Calculated properties

r2SCAN+rVV10 predicts that one F atom on free-standing graphene with a divacancy rebuilt as three pentagons and three heptagons (at its landing spot on the sheet) has a perpendicular distance to the sheet mid-plane of 1.65 Å, a q_Bader(F) of -0.61 e, a m_F within the PAW augmentation sphere of 0.00 Bohr magnetons, a nearest-neighbor distance from guest F to sheet C of 1.45 Å, a max. atomic displacement (sheet) of 0.34 Å and a magnetic moment from the integrated net spin density of 0.00 Bohr magnetons.
r2SCAN+rVV10 gives one Ar atom on free-standing graphene with a divacancy rebuilt as three pentagons and three heptagons (at the transition state for permeation) (remark: bonds of the sheet break open; the path crosses beside the opening) a perpendicular distance to the sheet mid-plane of 0.82 Å, a distance to the defect center projected onto the sheet plane of 3.47 Å, a q_Bader(Ar) of 0.08 e, a nearest-neighbor distance from guest Ar to sheet C of 1.63 Å, an enlargement of the opening, measured as the mean in-plane movement of the guest's nearest neighbours away from it of 0.76 Å and a max. atomic displacement (sheet) of 1.92 Å.
r2SCAN+rVV10 gives one V atom on free-standing monolayer 1T-TiS2 with two S vacancies, one in each face and as close as they can be (where it lands) (remark: this method missed its lab check) a perpendicular distance from the mid-plane of the sheet of 2.03 Å.
r2SCAN+rVV10 predicts that one H atom on free-standing pristine monolayer 1H-WS2 (where it lands) has a perpendicular distance to the sheet mid-plane of 2.67 Å, a q_Bader(H) of 0.00 e, a m_H within the PAW augmentation sphere of 0.08 Bohr magnetons, a nearest-neighbor distance from guest H to sheet S of 1.41 Å, a max. atomic displacement (sheet) of 0.19 Å and a magnetic moment from the integrated net spin density of 1 Bohr magnetons.
r2SCAN+rVV10 gives one Br atom on free-standing graphene with a divacancy (at its landing spot on the sheet) a perpendicular distance to the sheet mid-plane of 2.29 Å, a q_Bader(Br) of -0.20 e, a m_Br within the PAW augmentation sphere of 0.00 Bohr magnetons, a nearest-neighbor distance from guest Br to sheet C of 2.12 Å and a max. atomic displacement (sheet) of 0.33 Å.
r2SCAN+rVV10 gives isolated Sr atom on a suspended pristine 1T-HfS2 monolayer (where the adatom comes to rest) (remark: this method missed its lab check) a perpendicular distance from the mid-plane of the sheet of 3.23 Å.
r2SCAN+rVV10 predicts that one S atom on a free-standing h-BN sheet one atomic layer thick with a hole made by removing one six-membered ring, its 6 edge atoms each bearing a single H (at its landing spot on the sheet) has a perpendicular distance to the sheet mid-plane of 1.91 Å, a q_Bader(S) of -0.24 e, a m_S within the PAW augmentation sphere of 0.00 Bohr magnetons, a nearest-neighbor distance from guest S to sheet N of 1.85 Å, a nearest-neighbor distance from guest S to sheet B of 1.98 Å and a max. atomic displacement (sheet) of 0.72 Å.
r2SCAN+rVV10 gives Ti on free-standing pristine 1L 1H-MoS2 under +6% biaxial strain (tensile) (at the saddle point for penetration through the sheet) (remark: the highest hop lies on one face, not in the crossing) a perpendicular distance from the mid-plane of the sheet of 2.60 Å, a Hirshfeld moment on Ti of 1.48 Bohr magnetons and a r_min(Ti–Mo) of 2.70 Å.